With transition-state theory on r2SCAN+rVV10, we obtain for the reaction O-WCl4* + Si2H6 → O-WHCl3* + SiH2(SiH3)Cl (ligand swap with a co-reactant; following O-H* + WCl5 → O-WCl4* + HCl; the grafted W is bonded to one O and one OH of the surface) on hydroxylated α-cristobalite SiO2(101) with 4.9 single silanols per nm² (cell cross-section 1.63 nm² parallel to the surface) (remark: not checked against measurements; the reference surface relaxed to a lower form) a log10 of the surface reaction rate constant in s⁻¹, starting from the adsorbed state, at 300 °C of 4.7 and a log10 of the surface reaction rate constant in s⁻¹, starting from the adsorbed state, at 400 °C of 5.9.